Calculated properties

[r2SCAN-D4/SMD//B3LYP-D4] GeH(SiH3)F-SiH3 + CH3C(O)OOH reaction in water (Ge-Si bond oxidation, cluster model of SiGe), with 3 extra water molecules treated explicitly, 1 mol L⁻¹ etchant, oxidation via a multistep mechanism (remark: this method missed its lab check): G(reactant complex) − G(separated reactants) at 25 °C = 22.6 kJ/mol, free energy of activation from the separated reactants to the first transition state at 25 °C (Si–O bond formation with 3 hydrogen transfers) = 56.2 kJ/mol, free energy ΔG_int at 25 °C of the reaction intermediate prior to bond scission relative to the free reactants = 59.3 kJ/mol, Gibbs energy of the second transition state relative to the separated reactants (Ge-O forms, Ge-Si breaks, O-O breaks and H transfer, 25 °C) = 48.4 kJ/mol, Gibbs free energy of the product complex relative to the separated reactants at 25 °C = -420.4 kJ/mol
[PBEsol] Cu [No. 225], randomly placed Al atoms on Cu sites, 5.8 for every 100 atomic sites of the perfect crystal: crystal density = 8.90 g/cm^3, relative volume difference from the pristine crystal with the same number of sites (uncertain by 0.5 percentage points or more) = 1.7 %
[HSE06-D3//r2SCAN+rVV10] SiMe3(NMe2) adsorbed on a free monolayer of MoS2, coverage 0.72 per nm², intact (remark: not checked against measurements): electronic adsorption energy ΔE_ads, exothermic negative = -0.76 eV
[HSE06] polar Pca2₁ phase of ZrO2 with 12.5 cat.% Y and 12.5 cat.% Nb, cell and ions relaxed to zero stress, single Zr24Y4Nb4O64 SQS cell (remark: not checked against measurements): lattice constant a = 5.292 Å, b = 5.072 Å, lattice constant c = 5.104 Å
[RPBE ΔSCF on r2SCAN+rVV10 geometries] clean NiSi(010) (Pnma setting, b the shortest axis), Pt atom (bonded to 4 C, and to Si of the surface) of intact adsorbed Pt(MeCp)Me3, adsorbate coverage of 0.89 per nm² (remark: not checked against measurements; the thin slab distorts; the surface is metastable, as it has a lower form; partly dissociated, with a bond stretched by over 18%; at best metastable, as a reacted form is lower; less sure for a transition metal in a compound): core-level Pt 4f7/2 binding-energy shift (relative to Pt bonded to 8 C in gaseous Pt(MeCp)Me3, after adding the adsorbate-free surface's work function) = -1.35 eV
[rev-vdW-DF2] ring-C6 adsorbed on Si-terminated NbSi2(10-12), ring-C6: a ring of bare carbon atoms (remark: the surface itself rearranges): net Bader charge of the adsorbate = -3.86 e, work function change upon adsorption at one adsorbate per 1.53 nm² = -0.12 eV, highest harmonic wavenumber of the adsorbate = 1256 cm^-1
[RPBE//rev-vdW-DF2] elementary step CCHCCHCHO* + * → CCHCCHCO* + H* on Ru(0001): activation energy (E_a) relative to the adsorbed reactant state = 0.24 eV
[r2SCAN on r2SCAN+rVV10 geometries] bare Si(100), with buckled dimers (p(2×2)), surface Si atom (bonded to 3 Si, and to Cl of the adsorbate; 0.4 Å below the adsorbate-free surface's top heavy atom; one of 2 alike) beside intact adsorbed TaCl5, coverage 0.85 per nm² (remark: partly dissociated, with a bond stretched by over 18%; at best metastable, as a reacted form is lower): ground-state Bader charge of Si = 0.24 e, q_Bader(Si) with the core hole (hole charge included) = -0.67 e